Computed values

GaInAsSb (space group R3m), +1.5% uniaxial strain along [0001] by DFT (LDA) → energy relative to the unstrained cell 1.829 meV/atom, uniaxial stress, positive in tension 1.479 GPa
YSc2InN4 (space group I-4m2), +2% biaxial strain in the (001) plane by DFT (LDA) → energy relative to the unstrained cell 11.05 meV/atom, mean in-plane stress, positive in tension 6.992 GPa
Sn3SiO8 (space group R-3), +3% biaxial strain parallel to (10-10) by DFT-PBE (remark: doubtful) → energy relative to the unstrained cell 20.42 meV/atom
Zn3Hg3S5Se (space group P3m1), +2% biaxial strain parallel to (0001) by MACE-MPA-0+D3(BJ) (machine-learned potential) → energy relative to the unstrained cell 5.343 meV/atom, mean in-plane stress, positive in tension 1.809 GPa
SnTiPb2O6 (space group Pmm2), +1% biaxial strain parallel to (010) by MACE-MPA-0 (machine-learned potential) → energy relative to the unstrained cell 1.445 meV/atom, mean in-plane stress, positive in tension 1.635 GPa
In3GaP2As2 (space group Cm), +1.6% biaxial strain in the (010) plane by MACE-MPA-0 (machine-learned potential) → energy relative to the unstrained cell 4.746 meV/atom, mean in-plane stress, positive in tension 1.763 GPa
Pt3CoFe4 (space group I4/mmm), biaxially strained by +2.4% in the (001) plane, cell otherwise fixed by PET-OMat-S (machine-learned potential) → energy relative to the unstrained cell 17.24 meV/atom, mean in-plane stress, positive in tension 8.524 GPa
LiNbO3-type zinc metagermanate (space group R3c), -2% biaxial strain parallel to (10-10) by rigid-ion Morse (force field) → energy relative to the unstrained cell 10.94 meV/atom, mean in-plane stress, positive in tension -9.498 GPa
GaAlO3 (space group Cm), -3% biaxial strain in the (010) plane by MACE-MPA-0 (machine-learned potential) → energy relative to the unstrained cell 22.09 meV/atom, mean in-plane stress, positive in tension -11.84 GPa
rock-salt InAs (space group Fm-3m), -0.8% biaxial strain in the (111) plane by GFN1-xTB (tight binding) → energy relative to the unstrained cell -0.252 meV/atom, mean in-plane stress, positive in tension 0.194 GPa
hexagonal-diamond Ge (space group P63/mmc), +2.4% biaxial strain in the (0001) plane by SevenNet-l3i5 (machine-learned potential) → energy relative to the unstrained cell 7.987 meV/atom, mean in-plane stress, positive in tension 2.137 GPa
AlGaSb2 (space group Cm), strained +6.75% in shear between [100] and [010] by PET-MAD-S 1.6 (machine-learned potential) → energy relative to the unstrained cell 9.106 meV/atom, shear stress 1.546 GPa
GaAl5PAs5 (space group P3m1), -2.25% biaxial strain in the (0001) plane by GFN1-xTB (tight binding) → energy relative to the unstrained cell 8.651 meV/atom, mean in-plane stress, positive in tension -3.401 GPa
Nb2Zr2HfN5 (space group Immm), +2% biaxial strain parallel to (001) by PET-OMat-S (machine-learned potential) → energy relative to the unstrained cell 11.97 meV/atom, mean in-plane stress, positive in tension 8.185 GPa
AlGaCu2O4 (space group P-3m1), biaxially strained by -3% in the (0001) plane, cell otherwise fixed by MACE-MPA-0+D3(BJ) (machine-learned potential) → energy relative to the unstrained cell 22.14 meV/atom, mean in-plane stress, positive in tension -12.24 GPa
SnSi6C7 (space group R3m), +1% biaxial strain in the (0001) plane by PET-OMat-S (machine-learned potential) → energy relative to the unstrained cell 3.262 meV/atom, mean in-plane stress, positive in tension 4.576 GPa
Al3In3Ag2Co2 (space group Pm), -1.5% biaxial strain parallel to (001) by PET-OMat-S (machine-learned potential) → energy relative to the unstrained cell 3.328 meV/atom, mean in-plane stress, positive in tension -1.946 GPa
Sn2Cu3Ag3 (space group Pm), +2% biaxial strain parallel to (100) by MACE-MPA-0 (machine-learned potential) → energy relative to the unstrained cell 3.605 meV/atom, mean in-plane stress, positive in tension 1.676 GPa
Ga3V3N8 (space group P-6), -1.6% uniaxial strain along [11-20] by revPBE (remark: doubtful: it includes the strain energy of another functional's geometry) → energy relative to the unstrained cell 3.606 meV/atom
GeSiN2O (space group Cm), -1.5% biaxial strain parallel to (001) by DFT-r2SCAN → energy relative to the unstrained cell 5.375 meV/atom, mean in-plane stress, positive in tension -4.545 GPa
BrF3 (space group Cmc21), +3% uniaxial strain along [001], other dimensions held by PET-OMat-S+D3(BJ) (machine-learned potential) (remark: doubtful: it relaxed to a cell whose proportions differ from the given one's by over 8%) → energy relative to the unstrained cell 1.408 meV/atom, uniaxial stress, positive in tension 0.905 GPa
Pt6GeSi2 (space group P-6), +3% biaxial strain parallel to (0001) by PET-OMat-S (machine-learned potential) → energy relative to the unstrained cell 16.82 meV/atom, mean in-plane stress, positive in tension 4.848 GPa
WMoS2Se2 (space group P3m1), -1.2% biaxial strain in the (0001) plane by LDA (VWN) (remark: doubtful: it includes the strain energy of another functional's geometry) → energy relative to the unstrained cell -2.108 meV/atom
ilmenite-type zinc metatitanate, +1.6% strain applied along the [11-20] axis by rigid-ion Morse (force field) → energy relative to the unstrained cell 2.028 meV/atom, uniaxial stress, positive in tension 3.907 GPa